Calculated properties

When Sc7Pd40Sn8Si (I4/mmm) is calculated with DFT-r2SCAN, the formation energy per atom is -0.67 eV per atom.
When La3IrO6 (R-3) is calculated with DFT-HSE06, the formation energy per atom is -2.80 eV per atom.